one-shot HSE06 on r2SCAN+rVV10 orbitals and geometries run on M-phase (P21/c) Hf0.5Zr0.5O2 (010) film with 6 layers of metal ions and vacuum on both sides, ordering: alternating Hf/Zr planes, biaxial strain: -3%, adsorbates: none (remark: not checked against measurements) finished: surface energy (mean of both faces, relative to the equally strained crystal) = 1.32 J/m2, energy relative to the bulk monoclinic (P21/c) phase without strain = 409.4 meV per cation, energy of the equally strained crystal that it was cut from relative to the bulk monoclinic (P21/c) phase without strain = 65.0 meV per cation
rev-vdW-DF2 run on Rh2Si (Pnma), (111)-oriented surface, outer planes as cut: Rh/Rh/Si/Si at depths of 0.0/0.2/0.3/0.5 Å, axes: 5.5 × 3.9 × 7.4 Å (remark: not checked against measurements) finished: surface energy (at mid-range chemical potentials) = 2.56 J/m2, surface energy (Si-poor limit) = 2.49 J/m2, surface energy (Si-rich limit) = 2.63 J/m2
r2SCAN on r2SCAN+rVV10 geometries run on M-phase (P21/c) ZrO2 (010) film with 6 layers of metal ions and vacuum on both sides, NH groups replacing surface oxygen one for one, 2 per 27 Å² on each face (remark: not checked against measurements) finished: surface energy (mean of both faces, relative to the crystal and free NH3 and H2O at 0 K) = 2.73 J/m2, energy relative to the bulk monoclinic (P21/c) phase and free NH3 and H2O at 0 K = 759.8 meV per cation, energy change from the bare film (per O replaced by NH, taking up NH3 and giving off H2O, negative if favorable) = 1.119 eV
PBEsol on r2SCAN+rVV10 geometries run on free-standing (010) slab of polar orthorhombic (Pca21) HfO2 with 6 cation layers, substitutions of 2 N for 3 O on both sides, 1 per 26 Å² cell on each, polar c-axis (remark: not checked against measurements) finished: surface energy (mean of both faces, relative to the crystal and free NH3 and H2O at 0 K) = 4.72 J/m2, energy relative to the bulk monoclinic (P21/c) phase and free NH3 and H2O at 0 K = 1353.1 meV per cation, energy of the crystal that it was cut from relative to the bulk monoclinic (P21/c) phase = 60.0 meV per cation, energy change from the bare film (per 3 O replaced by 2 N, taking up NH3 and giving off H2O, negative if favorable) = 4.612 eV, magnitude of the difference between its faces' vacuum levels = 0.00 eV
r2SCAN on r2SCAN+rVV10 geometries run on 12-cation-layer α-Al2O3(10-10) slab (corundum, R-3c) in vacuum, 9 adsorbed H2O per face per 62 Å² surface unit cell, indices based on a 4.8 × 4.8 × 13.0 Å unit cell (remark: the same calculation in r2SCAN+rVV10 missed its lab check) finished: surface energy (mean of both faces, relative to the crystal and free H2O at 0 K) = -0.78 J/m2, energy change from the bare film (per H2O taken up, negative if favorable) = -1.356 eV
r2SCAN on r2SCAN+rVV10 geometries run on freestanding (10-10)-oriented film of wurtzite AlN (P63mc, 2 cation layers thick), no adsorbates (remark: not checked against measurements; it may have no barrier to the lower form; only metastable) finished: surface energy (mean of both faces) = 2.29 J/m2, energy relative to the bulk wurtzite (P63mc) phase = 1099.3 meV per cation, magnitude of the difference between its faces' vacuum levels = 0.00 eV
r2SCAN on r2SCAN+rVV10 geometries run on freestanding anatase (I41/amd) TiO2 (100) slab with 8 cation layers, (2×1) cell, 4 HF(ads)/72 Å² on each side (remark: not checked against measurements) finished: surface energy (mean of both faces, relative to the crystal and free HF at 0 K) = -0.47 J/m2, energy change from the bare film (per HF taken up, negative if favorable) = -1.412 eV
one-shot HSE06 on r2SCAN+rVV10 orbitals and geometries run on isolated slab of 4 cation layers cleaved from bulk rutile SnO2 (P42/mnm) along the (110) plane, relaxed in-plane lattice parameters, as-cut surface areas, clean surfaces (remark: not checked against measurements) finished: surface energy (mean of both faces) = 1.18 J/m2, energy relative to the bulk rutile (P42/mnm) phase = 394.1 meV per cation